formula, space group, case, method, calculated E_gap [eV], experimental value
TaWO4, I41md, -, RPBE, 0.00, -
HfSeTe, -, sheet, revPBE, 0.00, -
SmSI-type HfNCl, -, +1% equibiaxial strain in (0001), r2SCANh, 3.19, "unstrained HfNCl (β, R-3m): band gap 3.5 eV (indirect, approximate)"
ZnCl2, "R-3m, No. 166", under an applied pressure of 1.5 GPa, LDA, 3.91, -
MgZnSi2O6, Cm, "+1.5% biaxial strain in the (100) plane, other dimensions held", PBE0@PBE, 6.23, -
TiWO5, "I4mm, No. 107", -, GGA-PBEsol, 0.60, -
Nb2WCN2, "I4mm, No. 107", -, GGA-PBEsol, 0.00, -
ScIn2AlO6, P-6m2, -, GGA-PBE, 2.06, -